Calculated properties

- PdNa2Se2 in No. 36, (100) face, 5.5 Å slab: optB88-vdW (remark: doubtful: it includes the strain energy of another functional's geometry) E_surf 0.89 J/m2